First-principles data

According to r2SCAN, Er₃Pt (Pnma, #62) has a V/N of 26.4 Å³ per atom.
According to HSE06, Hf₂TiSnO₈ (P2, #3) has a computed lowest direct bandgap of 5.08 eV.
At the r2SCAN level, Li₁₂Al₁₃O₂₆ (P1, #1) shows a shear modulus of elasticity of 106 GPa and an E of 256 GPa.
At the r²SCAN+rVV10 level, KBaRh₃PtBi₄ (P1, #1) shows a formation energy per atom of -0.38 eV/atom.